We ran r2SCAN+rVV10 on the (100) surface of monoclinic Bi5In2O12 (bismuth indium oxide) (No. 12) and found that its surface energy is 0.65 J/m2.
We ran GGA-PBEsol on the (10-10) surface of hexagonal Nb4AlC2 (niobium aluminum carbide) (No. 194) and found that its surface energy is 2.65 J/m2.
When the (31-1) surface of Tl8S3I2 (C2/m) is calculated with r2SCAN+rVV10 (remark: perhaps lowered by a distortion), the surface energy is 0.23 J/m2.
We ran r²SCAN on the (010) surface of Ni2GeP (Pbcm) (no spin) and found that its surface energy is 1.25 J/m2.
We ran r²SCAN on the (102) surface of MgBeTe2 (I-42d) and found that its surface energy is 0.37 J/m2.
When the (110) surface of orthorhombic BeSiN2 (No. 33) is calculated with r2SCAN+rVV10 (remark: may be polar), the surface energy is 2.97 J/m2.
When the (103) surface of tetragonal NaLaNb2O7 (sodium lanthanum niobium oxide) (No. 119) is calculated with r²SCAN, the surface energy is 0.86 J/m2.
We ran r²SCAN on the (110) surface of cubic Tb4Rh7Sb6 (terbium rhodium antimonide) (No. 229) and found that its surface energy is 1.30 J/m2.
We ran r²SCAN on the (001) surface of monoclinic BiAl(BO3)2 (No. 5) and found that its surface energy is 0.93 J/m2.
We ran r²SCAN on the (001) surface of Sr2RuNbO6 (I4/m) and found that its surface energy is 1.32 J/m2.
When the (130) surface of tetragonal ordered MgSe0.8S0.2 (No. 82) is calculated with r²SCAN, the surface energy is 0.67 J/m2.
We ran r²SCAN on the (0001) surface of trigonal Ti3NbAl2C2 (titanium niobium aluminum carbide) (No. 156) and found that its surface energy is 2.15 J/m2.